reaction Mo(CH2CHCHCH2)3(g) + 3/2 (CH3)3CNH2(g) → Mo(s) + 3/2 CH3C(CH2)CH3(g) + 3 CH3CHCH2(g) + 3/2 CH3CN(g) by CCSD(T) with measured sublimation enthalpies → reaction enthalpy at 298 K -0.29 eV